With harmonic transition-state theory on r2SCAN+rVV10//rev-vdW-DF2, we obtain for the reaction Ru(CH2CHCHCH2)(PhEt)* → Ru(CH2CHCHCH2)* + PhEt* on Ru(0001) precovered with 7.5 O per nm² (1.59 nm² cell, PhEt: ethylbenzene) (remark: the same calculation in rev-vdW-DF2 missed its lab check on clean surfaces' barriers; an adsorbate's ring lies on the surface, and has nearly left its metal; an adsorbed state may be short-lived; the saddle is mainly another motion than the bond's breaking; may be too fast, as any rise to the separated fragments isn't counted) a log10 of the forward rate constant in s⁻¹ (200 °C) of 12.4, a log10 of the forward rate constant in s⁻¹ (300 °C) of 12.5 and a log10 of the forward rate constant in s⁻¹ (400 °C) of 12.6.